formula & symmetry & system & functional & remark & substitutional energy [eV] \\
\hline
In5GaP5Sb & Pmm2, no. 25 & Se incorporated on the P sublattice (Se_P) (site 3 of 5), substituted fraction x = 1/20 & mBEEF & doubtful: it includes the strain energy of another functional's geometry & 0.34 \\
ordered In0.375Al0.625P & R3m, no. 160 & Ni incorporated on the Al sublattice (Ni_Al) (site 4 of 5), substituted fraction x = 1/20 & DFT-LDA & doubtful: it includes the strain energy of another functional's geometry & 2.62 \\
ordered Sc0.5In0.25Ga0.25N & Pmmm, no. 47 & As incorporated on the N sublattice (As_N) (next to 2 Ga and 4 Sc), substituted fraction x = 1/16 & r2SCAN meta-GGA & - & 4.43 \\
As2S5 & Fdd2, no. 43 & Se incorporated on the S sublattice (Se_S) (next to 2 As), substituted fraction x = 1/30 & DFT-LDA & doubtful: it includes the strain energy of another functional's geometry & 0.30 \\
Cs2PdBi2 & C2/c, no. 15 & Ba incorporated on the Cs sublattice (Ba_Cs) (18-fold site), substituted fraction x = 1/12 & r2SCAN meta-GGA & - & -0.20 \\
ordered Ga0.5Al0.5As0.625Sb0.375 & P3m1, no. 156 & Zn incorporated on the Ga sublattice (Zn_Ga) (site 2 of 4), substituted fraction x = 1/12 & PET-OMat-S (machine-learned potential) & - & 0.36 \\
1T-HfSe2 & P-3m1 & Mo substituting for Hf, 1 in 9 & HSE06 hybrid DFT & doubtful: it includes the strain energy of another functional's geometry & 3.80 \\
SiSn & Cm & Sb substituting for Sn (site 5 of 5), 1 in 15 & r2SCAN meta-GGA & doubtful & 0.78 \\
Ba2CuN2 & I4/mmm, no. 139 & Rb incorporated on the Ba sublattice (Rb_Ba), substituted fraction x = 1/10 & SCAN+rVV10 & doubtful: it includes the strain energy of another functional's geometry & 2.39 \\
RbAg3Se2 & P-3m1, no. 164 & S incorporated on the Se sublattice (S_Se), substituted fraction x = 1/12 & SOGGA & doubtful: it includes the strain energy of another functional's geometry & -0.10 \\
Li3VOF5 & P1, no. 1 & Fe incorporated on the vanadium sublattice (Fe_V), substituted fraction x = 1/4 & r2SCAN+rVV10 & doubtful: it includes the strain energy of another functional's geometry & 4.50 \\
Hf3Ge2 & P4/mbm & Ru substituting for Ge, 1 in 12 & r2SCAN+SOC & doubtful: it includes the strain energy of another functional's geometry & 1.46 \\